According to GGA-PBEsol, GaAl2As3 (C222) has a hole mass (harmonic mean over directions) of 0.183 m_e, a shear modulus (Hill average) of 40.57 GPa, a Young's modulus (Hill average) of 102.3 GPa, a Poisson's ratio (Hill average) of 0.261 and a Vickers hardness (empirical estimate) of 6.126 GPa.
According to MS-B86bl, CaSe2Sn (R-3m) has a hole mass (harmonic mean over directions) of 0.305 m_e.
At the PBEsol+U level, HgS3Se3Zn5 (P3m1) shows a hole mass (harmonic mean over directions) of 0.377 m_e.
At the mBJ level, O3PdTe (P2_1/m) shows a hole mass (harmonic mean over directions) of 1.752 m_e.
According to r²SCAN, HgMg4Se4Te (Imm2) (remark: doubtful) has a hole mass (harmonic mean over directions) of 0.519 m_e.
According to HISS+SOC, SrTiP2O8 (P-3) (remark: doubtful) has a hole mass (harmonic mean over directions) of 1.856 m_e.
According to r²SCAN, MgSe3TeZn3 (Pm) (remark: doubtful) has a hole mass (harmonic mean over directions) of 0.494 m_e.
According to TM, KLiCdO2 (P3m1) has a hole mass (harmonic mean over directions) of 0.969 m_e.
According to r²SCAN, Fr3SeTe (P-6) has a hole mass (harmonic mean over directions) of 1.237 m_e.
At the GAM level, GaKSi (P-6m2) (remark: doubtful) shows a hole mass (harmonic mean over directions) of 0.430 m_e.
According to mBJ, BiCdNaSr (F-43m) (remark: doubtful: the gap is so narrow that the bands may be inverted) has a hole mass (harmonic mean over directions) of 0.141 m_e.
According to r²SCAN, I5Li2Rb3 (Immm) has a hole mass (harmonic mean over directions) of 0.972 m_e.
At the r²SCAN level, KHBr2 (R-3m) shows a hole mass (harmonic mean over directions) of 1.523 m_e.
At the r2SCAN+rVV10 level, CdHfN2 (I4_1/amd) shows a hole mass (harmonic mean over directions) of 0.582 m_e.
At the GGA-PBEsol level, Cd2Pb2S3Se (R-3m) shows a hole mass (harmonic mean over directions) of 0.385 m_e, a shear modulus (Hill average) of 29.51 GPa, a Young's modulus (Hill average) of 77.40 GPa, an elastic constant C11 of 104.3 GPa and an elastic constant C12 of 48.39 GPa.
At the TASK level, Se4SnZn3 (I-42m) shows a hole mass (harmonic mean over directions) of 0.699 m_e.